Calculated properties

1. Nb2Se (P4/nmm): PBEsol+DMFT maximum long-time d-shell magnetic moment in the paramagnetic phase 0.110 μ_B, maximum equal-time d-shell moment 1.728 μ_B, mass enhancement factor 1.109
2. orthorhombic Ag3 Co1 Ni4 (Cmmm): EAM (force field) B_0 129 GPa
3. cubic Cu5 Sc1 (F4̄3m), Ti at the Sc position, 1 in 4: PBEsol electronic density of states near the Fermi level (within about 0.4 eV) 0.529 states/eV per atom
4. trigonal Be1 Se1 (P3̄m1): HSE06+D3(BJ) computed largest eigenvalue gap in the neighborhood of the Fermi level 3.796 eV, computed highest occupied to lowest unoccupied eigenvalue gap 3.796 eV [experiment: Be1 Se1 (F-43m): band gap 4.2 eV]
5. monoclinic Ge2 I6 Mg1 (C2/m), 2D sheet, 2 layers: r²SCAN+rVV10 conduction band minimum below the vacuum level 3.38 eV
6. tetragonal Pb3 S1 Se4 Sn2(100) surface (I4/mmm), 8.5 Å film: HSE06 computed band gap 1.36 eV
7. monoclinic C3 Mo5 W1 (Cm), neutral vacant C site (next to 4 Mo and 2 W), 36-atom cell: PBEsol electronic density of states near the Fermi level (within about 0.4 eV) 0.485 states/eV per atom
8. trigonal Ir2 Rh1(101̄1) surface (P3̄m1), 11.0 Å film: optB88-vdW electronic density of states near the Fermi level (within about 0.2 eV) 1.235 states/eV per atom